β-Si3N4(0001) with 6.0 NH2 and 6.0 NH per nm², surface N atom (bonded to 3 Si, and to Ru of the adsorbate; 1.1 Å below the adsorbate-free surface's top heavy atom) beside the adsorbed product of the step N-H* + RuCp2 → N-Ru(C5H5)* + CpH, coverage 0.67 per nm²
functional: r²SCAN on r²SCAN+rVV10 geometries
remark: the product may have lower forms
Q_Bader of N (ground state): -2.24 e
q_Bader(N) with the core hole (hole charge included): -1.71 e